DFT results

Compound; Case; Theory; Remark; Al 2p3/2 core-level shift with respect to the substrate line [eV]
amorphous Al2O3 with 7.2 F per nm²; "surface Al atom (bonded to F and 4 O, and to O of the adsorbate; 1.7 Å below the adsorbate-free surface's top heavy atom) beside intact adsorbed EtOH, coverage 0.90 per nm²"; PBEsol ΔSCF on r²SCAN+rVV10 geometries; "its lab check passed, but had no case like this; one small patch, and a learned potential made the glass; the surface is metastable, as it has a lower form"; 0.65